First-principles data

a-Ga-Zn-O (cation ratio Ga:Zn = 1:2), O atom (bonded to 1 Ga and 3 Zn; to 1 Ga and 2 Zn without the defect; 2.70 Å from the defect) at an O vacancy holding two H (charge 0; as two H on metals; the missing O was bonded to 2 Ga and 1 Zn; nearest metals Zn at 1.7 Å, Ga at 2.3 Å, Ga at 2.3 Å, Zn at 3.4 Å and Ga at 3.4 Å); r²SCAN (remark: not checked against measurements; a learned potential made the glass; with the core hole its sign may differ); initial-state O 1s core-level shift (CLS) from the mean O binding energy in the defect-free film: 0.32 eV; initial-state O 1s core-level binding energy shift relative to the same atom in the defect-free structure: 0.36 eV
cubic BN (F-43m) containing 1.3×10²¹ cm⁻³ substitutional Ge on N sites (1.56% site fraction), periodic array of neutral dopants, at the undoped r2SCAN lattice, a competing form, site symmetry -43m; r²SCAN (remark: not checked against measurements); energy relative to the preferred configuration with 3m site symmetry: 0.14 eV; average bond length around Ge: 1.831 Å; distance of Ge from the ideal lattice position: 0.00 Å; mag. moment/dopant: 1 Bohr magnetons
(101) surface of α-cristobalite SiO₂ with 4.9 Q³ silanols/nm², band of the symmetric Si-C stretch of CH3 bonded to Si (mixed with the symmetric Si-O stretch of O bonded to two Si; one mode per cell) at the reacting site before the step O-SiMe3* + HfCl4 → O-HfCl3* + SiMe3Cl (earlier: SiMe3(NMe2) binds at O-H and loses NMe2 as HNMe2), 1.6 nm² cell; r2SCAN+rVV10 (remark: such values missed their lab check in r2SCAN+rVV10; less sure, as it couples to atoms that were held); harm. freq.: 600 1/cm; harmonic wavenumber after deuteration (H → D): 545 1/cm
VSi2 (space group P6222), free-standing 1.13 nm thick (10-10) film, 17 atomic layers, both faces Si-terminated and cut 0.64 Å above the next Si layer, 300 K, current along [1-210]; r²SCAN (remark: not checked against measurements; magnetic here, unlike the bulk, perhaps spuriously; functionals differ widely on its moments); ballistic Landauer conductance per unit width at μ − EF = -0.2 eV: 4.41 G₀/nm; ballistic Landauer conductance per unit width at μ − EF = -0.1 eV: 3.97 G₀/nm; ballistic Landauer conductance per unit width at μ − EF = +0.1 eV: 4.85 G₀/nm; ballistic Landauer conductance per unit width at μ − EF = +0.2 eV: 5.00 G₀/nm
AlN(0001) with 3/4 ML of F (1 ML = one per top-layer Al atom), C atom (bonded to 3 H and Ga, and to Al of the surface; C-Ga 2.00 Å, C-surface Al 2.13 Å) of intact adsorbed GaMe3, coverage 1.00 per nm²; PBEsol ΔSCF on r2SCAN+rVV10 geometries (remark: not checked against measurements; the slab has an unscreened polarization field; at best metastable, as a reacted form is lower; a bond of the surface opens); C 1s binding energy shift with respect to C bound to 3 H and one Ga in gaseous trimethylgallium: 0.63 eV
O diffusion along the coincidence interface between Mo (110) and the N-terminated (111) face of TiN, matched at 14:13 surface cells, rotated by 0.8°, TiN strained by 0.2% and -2.7%; r²SCAN (remark: this method missed its lab check; an idealized interface); diffusion activation energy along [-111], including any defect formation: 1.88 eV; diffusion activation energy along [1-12], including any defect formation: 1.88 eV
AlSb (F-43m) with Zn replacing 1.56% of the Al atoms (2.7×10²⁰ cm⁻³), periodic array of neutral dopants, at the undoped r2SCAN+rVV10 lattice, no spin-orbit coupling; LAK on r2SCAN geometries (remark: not checked against measurements); doped-to-undoped band velocity ratio at the Fermi surface, corrected for supercell band folding: 0.96; spectral weight of the band crossing EF after unfolding: 91 %; zinc admixture in the band at the Fermi energy: 1.7 %; fraction of the band on the replaced host atom prior to doping, at the Fermi surface: 0.2 %
Zn replacing Hf near the interface of an amorphous HfO₂ layer on amorphous InGaZn₄O₇, 5.9 Å into the amorphous HfO2 from interface 1, at a site bonded to 6 O; HSE06 (remark: one site in one model; includes a wider rearrangement of the stack; involves a charge at which the stack's own anions bond to each other; not converged with the cell's size; this method missed its lab check; includes rebonding); ΔQ (0/-2): 34.6 amu^½ Å
polar orthorhombic (Pca21) HfO₂ with Y on 6.25% of the cation sites and V on 6.25% of the cation sites, stress-free, one quasi-random Hf28Y2V2O64 cell, single domain, axis 1 the long one and 3 along the polarization as counted from fluorite; PBEsol (remark: not checked against measurements; functionals disagree widely); piezoelectric coefficient e33: -1.23 C/m2
loss of one O atom from adsorbed N₂O to the Rh(111) surface, leaving N₂* and O*, at a CO precoverage of 9.9 per nm², 1.01 nm² cell; RPBE//rev-vdW-DF2 (remark: the saddle is mainly another motion than the bond's breaking; the reactant is unbound in this method, so this means little); activation energy (Ea) relative to the adsorbed reactant state: 1.25 eV
surface reaction HCl(ads) → Cl(ads) + H(ads) on Si/Ti-terminated Ti₅Si₃(0001); harmonic transition-state theory on optB88-vdW//rev-vdW-DF2 (remark: the same calculation in rev-vdW-DF2 missed its lab check on barriers; the program warned about an electronic state; the saddle is mainly another motion than the bond's breaking); 200 °C forward rate constant, log10(k/s⁻¹): 12.7; 300 °C forward rate constant, log10(k/s⁻¹): 12.7; 400 °C forward rate constant, log10(k/s⁻¹): 12.7; log10 of the reverse rate coefficient in s⁻¹ per surface site at 300 °C, for unit coverages of the reacting species: -17.9; log10 γ at 300 °C, γ = reaction probability per gas-surface collision: 0.0
polar orthorhombic (Pca21) Hf₀.₅Zr₀.₅O₂ with Mg on 6.25% of the cation sites and Ta on 12.5% of the cation sites, stress-free, one quasi-random Hf13Zr13Ta4Mg2O64 cell, single domain, axis 1 the long one and 3 along the polarization as counted from fluorite; LDA (remark: not checked against measurements); piezoelectric coefficient e33: -1.60 C/m2; piezoelectric coefficient e31: -1.50 C/m2; piezoelectric coefficient e32: -1.54 C/m2; piezoelectric coefficient e15: -0.17 C/m2; piezoelectric coefficient e24: 0.72 C/m2
loss of one H atom from adsorbed HCOOH to the Mo(321) surface, leaving COOH* and H*, at a (CH₃)₃CN precoverage of 3.0 per nm², 1.67 nm² cell; harmonic transition-state theory on optB88-vdW//rev-vdW-DF2 (remark: the same calculation in rev-vdW-DF2 missed its lab check on clean surfaces' barriers; the layer rearranges into a lower form than its reference; the layer has a lower arrangement that the search missed; counts from the reactant's rearranged layer; the search may have missed a lower arrangement of the layer); 200 °C forward rate constant, log10(k/s⁻¹): 11.3; 300 °C forward rate constant, log10(k/s⁻¹): 11.6; 400 °C forward rate constant, log10(k/s⁻¹): 11.9; log10 of the reverse rate coefficient in s⁻¹ per surface site at 300 °C, for unit coverages of the reacting species: 4.4
single Ru atom adsorbed at a close-packed step of Nb(110); transition-state theory on RPBE with PBEsol's prefactor (remark: the same calculation in r2SCAN+rVV10 missed its lab check on barriers; the adatom is metastable, as it's lower once it enters or rearranges the surface; the slab's magnetism may be an artefact; the prefactor is assumed, and may be tenfold off); frequency per pathway of exchange descent at the step edge at 25 °C: 2000 s⁻¹; frequency per pathway of exchange descent at the step edge at 100 °C: 120000 s⁻¹; frequency per pathway of exchange descent at the step edge at 250 °C: 1.3e+07 s⁻¹; frequency per pathway of exchange descent at the step edge at 400 °C: 1.8e+08 s⁻¹
clean NiAl(110) surface, ordered monolayer of the carboxylic acid C7H6O2 (R-COOH → RCOO* + ½ H2, R = phenyl), 3.46 molecules per nm², 2 per cell; rev-vdW-DF2 (remark: this kind of calculation missed its lab check; such tilts were far too large); average tilt of the tails away from the perpendicular to the surface: 4 deg
interstitial Co in amorphous Nb₂O₅, mean over cells' lowest sites; r2SCAN+rVV10 on r2SCAN geometries (remark: not checked against measurements; a learned potential made the glass; charge or spin leaves the guest in some cells; an electronic state is unsure); transition level ε(+/0) measured from the VBM: 2.91 eV